Calculations on a neutral Bi antisite on the Ca site (site 2 of 2) in Bi5AuCa8 [#82] (supercell size: 28 atoms) with HSE06 hybrid DFT yield a calculated maximum bandgap in the neighbourhood of the Fermi energy of 0.276 eV, a calculated energy gap between occupied and unoccupied states of 0.276 eV, a total spin moment m_s of the cell of 1 μ_B and a largest local spin magnetic moment μ_spin of 0.140 μ_B.

Calculations on HfTa2Al2 [P4/mbm] with DFT (PBEsol) yield a C33 of 234.2 GPa, a C44 of 129.0 GPa, a Hill-averaged Poisson ratio of 0.236, a polycrystalline longitudinal sound velocity of 5.122 km/s, a polycrystalline transverse sound velocity of 3.013 km/s and a Debye temperature from elastic constants of 383.9 K.

With PBEsol+U+SOC, we obtain for CrIn2ScO6 [#146] a magnetic moment per atom of 0.30 μ_B/atom.

With r2SCAN+SOC, we obtain for Cd incorporated on the Pd sublattice (site 2 of 2) in Pd3RhZr8 [#123] (site fraction 1/12) a density of states within about 0.4 eV of the Fermi energy of 0.716 states/eV per atom.

With DFT (PBEsol), we obtain for the neutral Si vacancy in AlPdCaSi2 [#119] (45-atom supercell, elemental reference states) a formation energy of 1.11 eV.

Calculations on AlIn2TeSe2 [#8] with TASK yield a calculated energy gap of 2.06 eV.

With DFT (PBEsol), we obtain for Sb incorporated on the Sn sublattice in SnRh3 [#221] (site fraction 1/8) a density of states within about 0.4 eV of the Fermi energy of 1.082 states/eV per atom.

Calculations on a (001) film of Ta3Mo (about 11 Å thick ({332} on the underlying cubic axes), with W for the outermost Ta) with r2SCAN meta-GGA yield a calculated energy gap of 0.00 eV.

Calculations on wolframite-type NbScO4(110) surface (3.7 Å thin film) with HSE06 hybrid DFT yield an ionization potential of 8.03 eV.

Calculations on a (10-10) slab of AlCo3Sc2 (~9 Å thick, indexed on the ordered crystal's axes, outermost Co replaced by Ir) with DFT-LDA yield a magnetic moment per atom of 0.03 μ_B/atom.

Calculations on InTi4SbN2(11-20) surface [#187] (4.7 Å thin film) with HSE06 hybrid DFT yield a vacuum work function of 3.85 eV.

Calculations on In6Y(101) surface [#125] (7.7 Å thin film) with HISS (remark: doubtful: it includes the strain energy of another functional's geometry) yield a surface energy σ of 0.58 J/m².

With r2SCAN meta-GGA, we obtain for a neutral Al antisite on the As site (site 1 of 7) in Al2Ga4InAs7 [#160] (42-atom supercell, elemental reference states) (remark: doubtful) a formation energy of 2.63 eV.

With DFT-LDA, we obtain for rock-salt PbTe(110) surface (13.7 Å thin film) a calculated direct band gap of 0.811 eV. When bulk PbTe (rocksalt, Fm-3m) is measured, the smallest direct gap is 0.32 eV (300 K, direct).

Calculations on a neutral S vacancy in Pb6S2SeTe3 [C2/m] (36-atom cell, from the pure elements) with DFT (PBEsol) yield a formation energy of 2.15 eV.

With HSE06 hybrid DFT, we obtain for NiVGe(001) surface [#11] (20.1 Å thin film) a calculated energy gap of 0.00 eV.

Calculations on Sn substituting for V (12-fold site) in LaVOSe2 [C2/m] (1 in 6) with r2SCAN meta-GGA yield a spin polarization around the Fermi energy of 84.51 %, a total spin moment m_s of the cell of 11.06 μ_B and a largest local spin magnetic moment μ_spin of 2.171 μ_B.

With DFT (PBEsol), we obtain for the (010) surface of Cs2SrPb2Se4 [C2/m] (8.6 Å film) a CBM depth below vacuum of 2.36 eV.

With r2SCAN meta-GGA, we obtain for the neutral Cu vacancy in CoCu2Ba2O2S2 [#139] (supercell size: 36 atoms) (remark: doubtful) a spin polarization around the Fermi energy of 1.37 %.

With M06-SX, we obtain for Cl incorporated on the Br sublattice (5-fold site) in FeNa2Br4 [#65] (6.25% Cl doping) a total spin moment m_s of the cell of 16 μ_B and a largest local spin magnetic moment μ_spin of 3.699 μ_B.

Calculations on Sb incorporated on the Ru sublattice in AlRu2Nb [#225] (site fraction 1/16) with DFT (PBEsol) yield a density of states within about 0.4 eV of the Fermi energy of 0.451 states/eV per atom.

Calculations on Ba2CP2Br2 [#12] with DFT (PBEsol) (remark: doubtful) yield a conduction-band effective mass of 3.63 m_e.

Calculations on Sn incorporated on the Bi sublattice in Sr4PBiO [#107] (site fraction 1/5) with HSE06 hybrid DFT (remark: doubtful: it includes the strain energy of another functional's geometry) yield a substitution energy of 1.89 eV.

With HISS, we obtain for Rh3Ru(10-10) surface [#194] (9.3 Å thin film) (remark: doubtful: it includes the strain energy of another functional's geometry) a surface energy σ of 2.38 J/m².